* Si–N bond scission by N(CH3)4⁺/OH⁻ in water for the Si(NHSiH3)2(NH2)-NH2 cluster model of silicon nitride, associative route in 1 M pre-associated etchant with 3 extra explicit solvent waters: ωB97M-V/SMD//B3LYP-D4 (remark: this method missed its lab check) Gibbs energy change ΔG for forming the prereaction complex from the separated reactants at 25 °C 21.6 kJ mol⁻¹, ΔG_TS1 relative to the sum of the isolated reactants (Si–O bond making, T = 25 °C) 50.1 kJ mol⁻¹, ΔG of the first intermediate (adduct) vs. separated reactants at 25 °C 25.7 kJ mol⁻¹, ΔG of the second intermediate vs. separated reactants (adduct, 25 °C) 11.6 kJ mol⁻¹, G(TS3, Si-N breaking) − ΣG(isolated reactants) at 25 °C 13.8 kJ mol⁻¹, G_rel of the product complex (25 °C, reference: infinitely separated reactants) -52.0 kJ mol⁻¹
* the aqueous cleavage of the Ga-N bond of Ga(NH2)2(NH3)-NHGa(NH2)2(NH3) (a cluster model of GaN) by HF, 3 further explicit waters, etchant at 1 mol/L, a path on which the metal first binds the new group: PBE0-D3(BJ)/SMD//B3LYP-D4 (remark: this method missed its lab check; includes the metal's uptake of water; the metal may hold too few waters; forms with a further bridge, which can be much lower, were left out) Gibbs energy change ΔG for forming the prereaction complex from the separated reactants at 25 °C -157.7 kJ mol⁻¹, ΔG_TS1 relative to the sum of the isolated reactants (Ga–F bond making, T = 25 °C) -104.4 kJ mol⁻¹, Gibbs free energy of the intermediate (bond intact, new non-water ligand on the metal) relative to the separated reactants at 25 °C -126.1 kJ mol⁻¹, ΔG_TS2 relative to the free reactants (Ga-N breaking, T = 25 °C) -86.8 kJ mol⁻¹, G_rel of the product complex (25 °C, reference: infinitely separated reactants) -142.8 kJ mol⁻¹
* bond-cleaving attack of HF, accompanied by H3PO4, on the Si–N bond of the Si3N4 cluster model SiH(OH)2-NHSiH3 in water, associative route in 1 M pre-associated etchant with 3 extra explicit solvent waters: r2SCAN-D4/SMD//B3LYP-D4 (remark: this method missed its lab check) Gibbs energy change ΔG for forming the prereaction complex from the separated reactants at 25 °C 10.0 kJ mol⁻¹, Gibbs activation energy ΔG‡ of TS1 measured from the separate reactants (2 H transfers with formation of the Si-F bond, 25 °C) 30.9 kJ mol⁻¹, ΔGIM relative to the sum of the isolated reactants (adduct intermediate, T = 25 °C) -20.8 kJ mol⁻¹, G_rel of the product complex (25 °C, reference: infinitely separated reactants) -56.3 kJ mol⁻¹
* the aqueous oxidation of the Si-H bond of SiH2(NH2)-H (a cluster model of hydrogen-rich nitride or polysilazane) by H2O2, 3 further explicit waters, etchant at 1 mol/L, multistep oxidation: r2SCAN-D4/SMD//B3LYP-D4 (remark: this method missed its lab check) Gibbs energy change ΔG for forming the prereaction complex from the separated reactants at 25 °C 12.2 kJ mol⁻¹, ΔGIM relative to the sum of the isolated reactants (adduct intermediate, T = 25 °C) -28.8 kJ mol⁻¹, Gibbs free energy change from the free reactants to the second transition state (H–O bond forms as the Si–H and O–O bonds break) at 25 °C 17.7 kJ mol⁻¹, G_rel of the product complex (25 °C, reference: infinitely separated reactants) -451.0 kJ mol⁻¹
* acid hydrolysis of the Ge–Si bond in the SiGe cluster model GeH(OH)2-SiH3 by aqueous H3O⁺, 3 extra explicit H2O, [etchant] = 1 M, dissociative mechanism: ωB97M-V/C-PCM//B3LYP-D4 (remark: this method missed its lab check; probably too high, as the hydronium must stay beside the bond) Gibbs energy change ΔG for forming the prereaction complex from the separated reactants at 25 °C 31.3 kJ mol⁻¹, Gibbs energy of TS-1 relative to the free reactants, Ge-Si breaks and H transfer, at 25 °C 211.0 kJ mol⁻¹, free energy of the bond-cleaved intermediate (no replacement group bound) with respect to the isolated reactants at 25 °C 145.5 kJ mol⁻¹, G_rel of the product complex (25 °C, reference: infinitely separated reactants) 15.5 kJ mol⁻¹
* Si etch reaction in which HF2⁻(aq) accompanied by NH4⁺(aq) cleaves the Si-Si bond of the model cluster SiHF2-SiH3, associative route in 1 M pre-associated etchant with 3 extra explicit solvent waters: ωB97M-V/SMD//B3LYP-D4 (remark: this method missed its lab check) Gibbs energy change ΔG for forming the prereaction complex from the separated reactants at 25 °C 21.6 kJ mol⁻¹, ΔG_TS1 relative to the sum of the isolated reactants (Si–F bond making, T = 25 °C) 22.3 kJ mol⁻¹, ΔG of the first intermediate (adduct) vs. separated reactants at 25 °C -2.2 kJ mol⁻¹, relative Gibbs energy of TS2 (Si-F formation and H transfer, 25 °C, separated reactants = 0) 31.1 kJ mol⁻¹, ΔG of the second intermediate vs. separated reactants (adduct, 25 °C) 23.6 kJ mol⁻¹, Gibbs free energy of TS3 relative to separated reactants (Si–Si cleavage, 25 °C) 59.2 kJ mol⁻¹
* aqueous cleavage of the Si-O bond of Si(OH)3-OB(OH)3⁻ (a cluster model of borosilicate glass) by OH⁻ with N(CH3)4⁺, associative route in 1 M pre-associated etchant with 3 extra explicit solvent waters: ωB97M-V/C-PCM//B3LYP-D4 (remark: this method missed its lab check) Gibbs energy change ΔG for forming the prereaction complex from the separated reactants at 25 °C -21.7 kJ mol⁻¹, free energy of TS1 (Si–O formation with H transfer) relative to the isolated reactants at 25 °C 36.7 kJ mol⁻¹, ΔGIM relative to the sum of the isolated reactants (adduct intermediate, T = 25 °C) 17.5 kJ mol⁻¹, ΔG(TS2, Si–O cleavage + H transfer) vs. separated reactants at 25 °C 34.0 kJ mol⁻¹, G_rel of the product complex (25 °C, reference: infinitely separated reactants) -13.0 kJ mol⁻¹
* acid hydrolysis of the Ti–O bond in the TiO2 cluster model Ti(OH)3-OTi(OH)3 by aqueous H3O⁺, etchant at 1 mol/L, no additional explicit waters, hydrolysis path: LC-ωPBE-D3(BJ)/SMD//B3LYP-D4 (remark: this method missed its lab check; includes the metal's uptake of water; the metal may hold too few waters; with so few waters the separated reactants lie too high, so the etchant seems too reactive; forms with a further bridge, which can be much lower, were left out) Gibbs energy change ΔG for forming the prereaction complex from the separated reactants at 25 °C -49.2 kJ mol⁻¹, ΔGTS (relative to separated reactants, Ti-O breaking, H transfer, T = 25 °C) -1.1 kJ mol⁻¹, G_rel of the product complex (25 °C, reference: infinitely separated reactants) -10.3 kJ mol⁻¹